Simulation summary

When the recoil ejection of SiO from the surface of Si0.5Ge0.5(100)-(2×1) with one H on each dimer atom, then O added at 13.1 per nm² (kick along the outward normal to the entire SiO group with the ligands it shares with neighbours, 3 Si–O and 1 O–Si surface bonds, Si 4.83 Å beneath the top atom, cell area 1.22 nm², 0 K) is calculated with r2SCAN molecular dynamics (remark: not checked against measurements), the estimated outward kinetic energy Ek retained by SiO after ejection by a recoil of 22.4 eV is 0.32 eV.